First-principles data

compound & space group & case & method & remark & result \\
\hline
LaPaS4 & R-3m & - & r2SCAN & - & mass density 5.68 g/cm³; formation energy with respect to competing phases -50 meV per atom; cohesive energy of the solid 5.83 eV per atom \\
Y6Ir5 & Immm & (001) surface & r2SCAN+rVV10 & - & work function Φ 3.0 eV \\
Ta6Zn7(10-14) surface & R-3m & - & r2SCAN & - & work function Φ 4.2 eV \\
CaCdF4 & P4/mmm & - & HSE06 & - & calculated minimum direct band gap 6.66 eV \\
Nd3GaO6 & Cmc21 & - & HSE06 & 4f levels left out & calculated band gap Eg 5.3 eV \\
Lu5SbTe5 & C2/m & - & isotropic Eliashberg theory in PBEsol & - & isotropic Migdal–Eliashberg critical temperature 0.0 K \\
BaDy2PdO5 & P4/mbm & - & HSE06 & - & ΔHf -2.8 eV per atom \\
MgRhBi & Cmcm & - & Meep, on r2SCAN+rVV10 & - & extinction ratio of the wire grid at 248 nm 28.0 dB; transmittance of the wire-grid polariser at a wavelength of 248 nm 49 % \\